Calculated properties

Q: What does DFT (r2SCAN) give for an O atom (bonded to 3 Ga; 3.57 Å from the defect) at interstitial H (charge -1; as a hydroxyl; nearest metals Ga at 2.3 Å, Zn at 2.4 Å, Ga at 2.6 Å, Ga at 3.1 Å and Zn at 3.2 Å) in Ga-Zn-O in the amorphous phase (Ga:Zn at. ratio 5:1) (remark: such values missed their lab check; a learned potential made the glass; metals trap two of the electrons)?
A: The ¹⁷O C_Q is 5.69 MHz and the η (EFG) is 0.15.

Task: estimate the PBEsol on HSE06 geometries result for Ba on Hf's site next to Nb on Hf's site in monoclinic HfO2 (space group P21/c) (charge -2, spin 1/2, about C1 symmetry, nucleus: Hf with 7 O at 2.05 to 2.25 Å, 3.49 Å from the atom with the most spin) (remark: hardly checked against measurements for such a metal; the isotropic part lacks core polarization).
Answer: ¹⁷⁷Hf Fermi contact hyperfine interaction 7.29 MHz and axial part (A∥ − A_iso)/2 of the ¹⁷⁷Hf hyperfine tensor 0.27 MHz

Q: What does r²SCAN+rVV10 give for one H2 molecule in a-La2Si2O7 (static structure, most stable location in one simulation box, center-to-nearest-atom distance in undisturbed glass: 2.39 Å, shortest contact: H···O 2.21 Å) (remark: a learned potential made the glass)?
A: The molecular Bader charge is -0.02 e, the length of the intramolecular bond (r_intra) is 0.748 Å, the maximum host-atom displacement is 0.26 Å and the glass strain energy is 0.06 eV.

Q: What does DFT (r2SCAN) give for the Ru-Cl pair (Ru on Mo's site and Cl on Mo's site) in Mo (space group Im-3m) (108-site supercell, 3.25 Å apart, on lattice sites 3.15 Å apart, sharing 2 host neighbours)?
A: The change in total relaxation volume on association of the two defects is -0.5 Å^3, the maximum host-atom displacement is 0.08 Å, the partial charge on ruthenium from Bader analysis is -0.84 e, the minimum Ru-Mo distance is 2.67 Å, the off-centre shift of ruthenium relative to its lattice site is 0.13 Å and the partial charge on chlorine from Bader analysis is -0.80 e.